DFT results

Q: What does r2SCAN give for Mg2AgGaAl [P21/m]?
A: The ε$_{1}$ at 633 nm is 0.47 and the imaginary part of the dielectric function at 633 nm is 42.